[DFT (r2SCAN)] SnB4S7 in Pmn21 (remark: signs depend on the cell's orientation): piezoelectric constant e15 = 0.05 C m⁻², piezoelectric constant e24 = 0.26 C m⁻², piezoelectric constant e31 = 0.27 C m⁻², piezoelectric constant e32 = 0.25 C m⁻², piezoelectric constant e33 = 0.48 C m⁻²
[DFT (r2SCAN)] Cu2AlBS4 in I-4 (remark: signs depend on the cell's orientation): piezoelectric constant e14 = 0.11 C m⁻², piezoelectric constant e15 = -0.12 C m⁻², piezoelectric constant e31 = -0.14 C m⁻², piezoelectric constant e36 = -0.02 C m⁻²
[DFT (r2SCAN)] ZnInAlS4 in I-4 (remark: signs depend on the cell's orientation): piezoelectric constant e14 = 0.22 C m⁻², piezoelectric constant e15 = 0.06 C m⁻², piezoelectric constant e31 = 0.03 C m⁻², piezoelectric constant e36 = 0.23 C m⁻²
[r²SCAN+U and HSE06] InCr(BF4)F2 in P1 (remark: signs depend on the cell's orientation): piezoelectric constant e11 = -0.18 C m⁻², piezoelectric constant e12 = 0.14 C m⁻², piezoelectric constant e13 = 0.25 C m⁻², piezoelectric constant e14 = 0.00 C m⁻², piezoelectric constant e15 = -0.14 C m⁻², piezoelectric constant e16 = 0.02 C m⁻²
[DFT (r2SCAN)] langasite-type Ba3Ga2Ge4O14 (remark: signs depend on the cell's orientation): piezoelectric constant e11 = -0.38 C m⁻², piezoelectric constant e14 = -0.03 C m⁻²
[r²SCAN+rVV10 and r²SCAN] Ag2Ga2Te3S in C2 (remark: signs depend on the cell's orientation): piezoelectric constant e34 = 0.06 C m⁻², piezoelectric constant e36 = 0.08 C m⁻²
[DFT (r2SCAN)] Y4Zr3O12 in P1 (remark: signs depend on the cell's orientation): piezoelectric constant e11 = 0.08 C m⁻², piezoelectric constant e12 = 0.20 C m⁻², piezoelectric constant e13 = 0.02 C m⁻², piezoelectric constant e14 = -0.02 C m⁻², piezoelectric constant e15 = -0.06 C m⁻², piezoelectric constant e16 = -0.11 C m⁻²
[DFT (r2SCAN)] LaY3Sc4O12 in Pm (remark: signs depend on the cell's orientation): piezoelectric constant e31 = 0.06 C m⁻², piezoelectric constant e32 = 0.17 C m⁻², piezoelectric constant e33 = 0.31 C m⁻², piezoelectric constant e35 = -0.07 C m⁻²